First-principles data

Calculations on bismuth tantalate in Cmmm (started as P2/m) with PBE (remark: doubtful: it includes the strain energy of another functional's geometry) yield a formation energy of -2.1 eV/atom.
Calculations on ordered Mg₀.₅Zn₀.₅O in R3̄m (+2.4% biaxial strain in the (0001) plane) with GLLB-SC yield a calculated band gap of 4.7 eV. Experiment gives Mg0.5Zn0.5O (alloy) a band gap of 4.5 eV (film).
Calculations on Cd6ZnSTe6 in Cm (-0.5% biaxial strain in the (100) plane) with PET-OMat-S+D3(BJ) (machine-learned potential) yield a volume of 32 Å³/atom.
With PBEsol, we obtain for ordered Ge₀.₅Si₂.₅N₄ in Pm a calculated smallest direct gap of 4.113 eV.